compound, symmetry, method, computed E_g [eV]
KLi2VO4, I-42m, DFT-r2SCAN, 4.2